Simulation summary

Crystal & Case & Theory & d$_{max}$ from Zr to its first coordination shell [angstrom] & Lattice strain Δd/d$_{0}$ of the (001) planes [%] \\
\hline
baddeleyite (ZrO$_{2}$) & +3% (001) biaxial strain & GGA-PBE & 2.375 & -2.437 \\